DFT results

formula; symmetry; functional; remark; electron effective mass [m_e]
SnNa2MgSe4; C2/m, monoclinic; GGA-PBEsol; doubtful: the gap is so narrow that the bands may be inverted; 0.09